Mo(C$_6$H$_6$)$_2$ on a Si(100)-(2×1) slab whose dimer atoms each carry one H, associative (non-dissociative) adsorption at 0.85 nm⁻²
functional: rev-vdW-DF2//r2SCAN+rVV10
remark: not checked against measurements; the gap nearly closes, so it's sensitive to the cell and method
ΔE$_{ads}$ (negative means binding): -0.57 eV

α-cristobalite SiO$_2$(101) with a surface NH$_2$ density of 4.9 nm⁻², C atom (in C3H9Si; bonded to 3 H and Si; one of 3 alike) of the adsorbed product of the step N-H* + SiMe3(NMe2) → N-SiMe3* + HNMe2, adsorbate coverage of 0.61 per nm²
functional: r2SCAN on r2SCAN+rVV10 geometries
remark: one of several forms of this termination; the surface is metastable, as it has a lower form; the product may have lower forms
net Bader charge of the carbon atom in the ground state: -0.67 e
atoms-in-molecules (AIM) charge on C with the core vacancy present and its charge counted: -1.38 e
gain in QTAIM electron population of the adsorbate due to the core hole (exaggerates the charge transfer): 0.08
max–min spread in initial-state C 1s chemical shifts among like atoms: 0.24 eV

amorphous InGaZnO4 (cooled at 3 K/ps), O atom (bonded to 2 In and 1 Ga; to 2 In and 2 Ga without the defect; 3.31 Å from the defect) at an O vacancy (charge +2; the missing O was bonded to 1 In, 1 Ga and 2 Zn; nearest metals Zn at 1.8 Å, Zn at 1.8 Å, Ga at 2.7 Å, In at 3.0 Å and Zn at 3.0 Å)
functional: r²SCAN
remark: such values missed their lab check; a learned potential made the glass; includes a lasting rearrangement of the glass
C_Q (e²qQ/h) of ¹⁷O: 2.82 MHz
EFG asymmetry parameter η: 0.75

amorphous HfO$_2$ surface with an OH density of 6.7 nm⁻², reaction O-H* + Hf(MeCp)2Me2 → O-Hf(MeCp)Me2* + MeCpH (Hf(MeCp)2Me2 = dimethylbis(methylcyclopentadienyl)hafnium), supercell area of 1.19 nm²
functional: ωB97M-V//r2SCAN+rVV10
remark: r2SCAN+rVV10 missed its lab check on barriers; a lower path may exist; crowded by its periodic images; one patch of a glass that a learned potential made
activation energy from the adsorbed state: 1.65 eV
apparent barrier (transition state vs. separated reactants): 0.09 eV

reaction Ru(cod)* → Ru* + cod* on Ru(0001), cod: 1,5-cyclooctadiene
functional: harmonic transition-state theory on optB88-vdW//rev-vdW-DF2
remark: the same calculation in rev-vdW-DF2 missed its lab check on barriers; DFT didn't follow the whole path
log10 of the forward rate constant in s⁻¹ at 200 °C: -1.7
log10 of the forward rate constant in s⁻¹ at 300 °C: 0.8
log10 of the forward rate constant in s⁻¹ at 400 °C: 2.6
log10 of the reverse rate coefficient in s⁻¹ per surface site at 300 °C, for unit coverages of the reacting species: 1.9

the reaction Mo(CH3C(CH2)(CH3)N)((CH3)3CN)* → Mo((CH3)3CN)* + CH3C(CH2)(CH3)N* on Mo(110)
functional: harmonic transition-state theory on RPBE//rev-vdW-DF2
remark: a ligand is bound by another atom than usual; the saddle has no imaginary mode on a rigid slab; the barrier may be too low, as DFT didn't follow the whole path
log10 of the forward rate constant in s⁻¹ at 200 °C: 5.0
log10 of the forward rate constant in s⁻¹ at 300 °C: 6.4
log10 of the forward rate constant in s⁻¹ at 400 °C: 7.5

first transition state in the aqueous oxidation of the Si-H bond of Si(GeH3)2(OH)-H (a cluster model of SiGe) by peracetic acid, 3 further explicit waters, etchant at 1 mol/L, multistep oxidation; at this point: Si-O forms and 2 H transfers
functional: ωB97M-V/SMD//B3LYP-D4
WBI of the Si–H bond to the leaving group: 0.88
IAO charge on the central Si atom: 0.78 e
IAO-derived partial atomic charge on the H being displaced: -0.17 e
Si-O Wiberg bond order (forming bond): 0.35

(0001)-oriented β-Si$_3$N$_4$ with surface concentrations of 6.0 × 10¹⁴ NH$_2$/cm² and 6.0 × 10¹⁴ NH/cm², surface N atom (bonded to 2 H and Si, and to Ti of the adsorbate; donating 2 H bonds to N; level with the adsorbate-free surface's top heavy atom) beside intact adsorbed TiBr4, adsorbate coverage of 0.67 per nm²
functional: r2SCAN on r2SCAN+rVV10 geometries
net Bader charge of the nitrogen atom in the ground state: -1.65 e
atoms-in-molecules (AIM) charge on N with the core vacancy present and its charge counted: -1.49 e